DFT results

Within HSE06+D3(BJ), an O vacancy with added 2 F near the interface of amorphous Al2O3 on SnO(001) (1.1 Å into the amorphous Al2O3 from interface 1) (remark: one site in one model; shallow levels aren't counted) is found to have a charge state with the lowest formation energy at every Fermi level in the SnO gap of 0.00 e.

The etch step *Pd + *F → PdF(g) (the Pd is an adatom, and takes F from the terrace) on Pd(111) with 1.0×10¹⁴ F/cm² on its terrace (1.05 nm² surface cell) was studied in transition-state theory on r²SCAN+rVV10 (remark: not checked against measurements; a higher saddle may lie on the way; r2SCAN+rVV10's magnetism here may be an artefact; the products lie above the transition state), where its log10 of the barrier-crossing rate constant in s⁻¹ at 25 °C equals 10.8, its log10 of the barrier-crossing rate constant in s⁻¹ at 250 °C equals 11.7 and its log10 of the barrier-crossing rate constant in s⁻¹ at 600 °C equals 12.1.

An ordered monolayer of the alcohol C12H26O (R-OH → RO* + ½ H2, R = dodecyl) on bare Al(111) was studied in BEEF-vdW on rev-vdW-DF2 geometries (remark: not checked against measurements; a thicker slab binds a little more weakly; a small difference, which magnifies errors), where its differential reaction energy per molecule from 3.63 to 4.15 molecules/nm² (negative = favorable) equals -2.5 eV and its differential reaction energy per molecule from 4.15 to 4.84 molecules/nm² (negative = favorable) equals 0.3 eV.

hydroxylated bixbyite Y2O3(111), with 3.1 bridging OH per nm², after adsorbing 1.0 HCl per nm² (1.94 nm² cell) was studied in r²SCAN+rVV10 (remark: a rebuilt layer, which a real surface needn't reach), where its broken back-bond count per simulation cell equals 2.

a regular Ga-O bond near the interface of amorphous SiO2 on β-Ga2O3(-201) (0.0 Å into the β-Ga2O3 from interface 1, total charge 0, reaction: Ga-O + HCl → Ga-Cl + H-O) was studied in r²SCAN (remark: one path at one site in one model; the bonds that change differ from those named; not checked against measurements), where its energy of the initial state with respect to the neutral site plus free HCl equals 0.40 eV, its apparent activation energy relative to the separated neutral site and gas-phase HCl equals 1.81 eV and its final-state energy relative to the isolated neutral site and gas-phase HCl equals 0.22 eV.

Within PBEsol, indium atoms randomly occupying silicon lattice sites in nickel monosilicide (Pnma) (Si-site fraction 6%, overall site fraction 3.1/100) is found to have a root-mean-square displacement of atoms from their ideal lattice positions of 0.10 Å and a largest eigenvalue of the strain tensor relative to the volume-matched perfect crystal, in any cell, accurate to within 2 points of 1.3 %.

Within ωB97M-V/SMD//B3LYP-D4, breaking of the Si–O bond in the SiO$_{2}$ model compound Si(OSiH$_{3}$)F$_{2}$-OSiH$_{3}$ by ethanoic acid under aqueous conditions (associative pathway, 3 additional explicit waters, etchant concentration 1 mol/L) (remark: this method missed its lab check) is found to have a free energy of the adduct intermediate relative to the isolated reactants at 25 °C of 41.2 kJ mol⁻¹.

The reaction NH2* → NH* + H* (ligand's decomposition on a metal; following NH3 → NH2* + H) on clean rhodium (111) surface (0.99 nm² surface cell) was studied in r²SCAN+rVV10 (remark: r2SCAN+rVV10's magnetism here may be an artefact), where its transition-state Bader charge of the reacting N atom equals -0.95 e and its transition-state Bader charge of the reacting H atom equals 0.13 e.

the surface step Al(CH3)Cl2* → AlCl2* + CH3* on Al-terminated ZrAl3(110) with the D0₂₃ structure was studied in optB88-vdW//rev-vdW-DF2 (remark: the same calculation in rev-vdW-DF2 missed its lab check), where its intrinsic activation energy of the surface step, from the adsorbed reactant equals 0.34 eV and its saddle-point energy with respect to the gaseous reactant equals -1.57 eV.

The band of the antisymmetric Mo-Cl stretch of Cl bonded to Mo (the higher in wavenumber of 2 such; one mode per cell) at the reacting site before the step O-MoCl4* + AlEt3 → O-MoEtCl3* + AlEt2Cl (earlier: MoCl5 binds at O-H and loses Cl as HCl) on α-cristobalite SiO2(101) with 4.9 single silanols per nm² (1.6 nm² cell) was studied in rev-vdW-DF2 (remark: not checked against measurements), where its per-cell infrared absorption intensity for light polarized normal to the surface equals 0.3 km/mol.

A C atom (in C6H17HfN2O; bonded to 3 H and C; one of 2 alike) of the adsorbed product of the step O-Hf(NEtMe)3* + H2O → O-Hf(NEtMe)2(OH)* + HNEtMe (earlier: Hf(NEtMe)4 binds at O-H and loses NEtMe as HNEtMe) on non-crystalline Ta$_{2}$O$_{5}$ carrying 4.7 OH per nm² of surface (coverage = 0.79/nm2) was studied in r²SCAN ΔSCF on r²SCAN+rVV10 geometries (remark: its lab check passed, but had no case like this; one small patch, and a learned potential made the glass; the surface is metastable, as it has a lower form; the product may have lower forms), where its C 1s core-level binding energy (CLBE, from the surface's pre-adsorption vacuum level, aligned to one measured peak) equals 289.34 eV.

Within transition-state theory with Eckart tunneling on ωB97M-V//ωB97X-D3(BJ), IrCl(CO)$_{2}$ + H$_{2}$ → IrH$_{2}$Cl(CO)$_{2}$ (gas phase, oxidative addition) (remark: this method missed its lab check on rates; overstated, as the saddle lies below the reactants; may be far slower at low pressure) is found to have a log10 of the per-collision reaction probability at 200 °C in the high-pressure limit of -0.1, a log10 of the per-collision reaction probability at 300 °C in the high-pressure limit of -0.3 and a log10 of the per-collision reaction probability at 400 °C in the high-pressure limit of -0.6.

an interstitial O atom close to the interface of a-Al$_{2}$O$_{3}$ with bixbyite-type In$_{2}$O$_{3}$(001) (7.5 Å into the bixbyite In2O3 from interface 1, bonded to 1 In + 2 O at charge +2, bonded to 4 In at charge -2) was studied in HISS (remark: one site in one model; the defect moves or rebonds away from this site; its depth differs with its charge; the same calculation in HSE06 missed its lab check), where its position of the 0/-2 defect level above the bixbyite In$_{2}$O$_{3}$ valence band maximum equals 2.96 eV.

Hf(NH$_{2}$)F(ads) → Hf(NH$_{2}$)(ads) + F(ads) on HfN(100) with mixed Hf/N termination was studied in RPBE//rev-vdW-DF2 (remark: this method puts whole depositions too far uphill), where its energy of reaction with all species adsorbed separately equals 0.82 eV.

Si on In's site next to a vacancy of In in zinc-blende InP (F-43m) (charge -1, spin 1/2, about C1 symmetry, nucleus: Si with 4 P at 2.24 to 2.33 Å, part of the defect, 4.98 Å from the atom with the most spin) was studied in r²SCAN on HSE06 geometries, where its integrated spin magnetization in the atom's Voronoi volume equals 0.000 electrons.

vacancy-compensated Ca-doped Pca2₁ Hf$_{0.75}$Zr$_{0.25}$O$_{2}$, Ca on 3.12% of cation sites and vacancies on 1.56% of O sites (stress-free cell, one SQS of composition Hf$_{23}$Zr$_{8}$CaO$_{63}$, uniform +P to -P reversal, polar ↔ spacer layers) was studied in r²SCAN+rVV10, where its anion switching displacement relative to the cations (mean) equals 0.538 Å and its effective anion charge averaged over the switching path equals -1.95 e.